DFT results

crystal	space group	system	method	result
alpha-B	-	cobalt at a substitutional site (CoB) (7-fold site), 1 in 48	r²SCAN	a-axis lattice constant 4.950 Å; lattice constant c 12.54 Å; average distance from the dopant site to its 7 nearest neighbors 2.005 Å; ΔV/V (per-atom volumes) 1.197 %
cesium thorium chloride (Cs2ThCl6)	P-3m1, trigonal	neutral cesium-site vacancy (VCs), 27-atom cell, from the pure elements	r²SCAN	E_f 6.31 eV
As2 In6 P3 Sb1	P1, triclinic	tellurium at the arsenic position (TeAs), 1 in 6	HSE	computed maximum gap around the Fermi energy 0.551 eV; computed gap between the highest occupied and lowest unoccupied levels 0.000 eV
As1 In5 P4	I-4, tetragonal	-	PET-OMat-S (machine-learned potential)	enthalpy of formation -0.23 eV atom⁻¹